Crystal & Space group & Case & Functional & Result \\
\hline
Cu2 Ga2 Se3 Te1 & C2 & - & SevenNet-l3i5 (machine-learned potential) & formation enthalpy -0.43 eV per atom \\
Mo1 S2 Te2 Ti1 & P3m1 & +1.5% shear deformation between [112̄0] and [0001] & rVV10 & DOS within ~0.2 eV of EF 0.404 states/eV per atom; strain energy 0.124 meV/atom; shear stress 0.108 GPa \\
Sn2Pb2S3Se & Pmmm & - & PBEsol & formation enthalpy -0.49 eV per atom \\
In1 Mg1 Ni1 Pd1 & F4̄3m & - & SevenNet-l3i5 (machine-learned potential) & atomic volume 16.1 Å3/atom \\